Computed values

Tin on the antimony site (Sn_Sb) (site 1 of 3) in In3Al2As2Sb3 (space group R3m) (11.1% Sn substitution) was studied in DFT (LDA) (remark: doubtful), where its net spin moment of the cell equals 0.015 μB and its largest spin moment on one atom equals 0.003 μB. Within HISS, copper on the platinum site (Cu_Pt) (next to 6 S) in a sheet of Pt3SeS5 (1-in-9 replacement) (remark: doubtful) is found to have an ionization potential of 6.8 eV. Rhodium on the titanium site (Rh_Ti) in C54-TiSi2 (12.5% Rh substitution) was studied in DFT (r2SCAN), where its density of states within about 0.4 eV of the Fermi level equals 0.372 states/eV per atom. Within SevenNet-0 (machine-learned potential), Fe5Pt5Pd2 (space group C2/m) is found to have a bulk modulus of 148 GPa. Within PET-OMat-S (machine-learned potential), CaIr2RhAl4 (space group R-3m) is found to have a volume of 17 Å³ per atom. Within r²SCAN+D3(BJ), yttrium on the barium site (Y_Ba) in BaH5O3Cl (space group P4/nmm) (1-in-4 replacement) is found to have a lattice constant a of 4.463 Å, a lattice constant c of 11.21 Å, a mean distance from the doped site to its 4 nearest neighbours of 2.475 Å and a change in volume per atom of -2.491 %. Ta3Cr (space group P4/mmm) was studied in MACE-MPA-0 (machine-learned potential), where its bulk modulus equals 230 GPa. The (001) surface of Pd2Al (space group Pnma) (11.7 Å slab) was studied in DFT (LDA), where its work function equals 4.8 eV. Within DFT-PBEsol, the (11-20) surface of TaFeB4 (space group P6/mmm) (7.7 Å slab) is found to have a density of states within about 0.2 eV of the Fermi level of 0.507 states/eV per atom, a spin polarisation near the Fermi level of -32.91 % and a largest spin moment on one atom of 1.297 μB. Within DFT (r2SCAN), ZrS2 (space group Fd-3m) is found to have a longitudinal speed of sound in a polycrystal of 4.843 km/s, a transverse speed of sound in a polycrystal of 2.889 km/s and an elastic Debye temperature of 330.8 K. Within DFT-PBEsol, BaCuBSe3 (space group C2/m) (remark: without LO-TO splitting) is found to have a highest zone-center phonon frequency of 729 cm⁻¹. Within hybrid DFT (HSE06), a neutral lutetium monovacancy (V_Lu) (8-fold site) in Lu5Rh3 (space group P63/mcm) (Rh-rich case, periodic cell with 32 atoms) (remark: doubtful: it includes the strain energy of another functional's geometry) is found to have a formation energy of 0.0 eV.